First-principles data

| formula | symmetry | system | functional | result |
|---|---|---|---|---|
| Hf2Sn | Cmmm | (100) plane strained biaxially by +2% | HSE06 | cell volume per atom 22 Å^3/atom |
| BaBiAsO6 | P312 | - | DD-r2SCANH | calculated band gap 4.3 eV |
| TaNb3BiN3 | Cm | - | OFR2 | calculated band gap 0.0 eV |
| Zr3Pt3Ge2C | I-4m2 | - | r2SCAN | softest optical mode frequency at q = 0 (negative if unstable) 57.93 cm^-1 |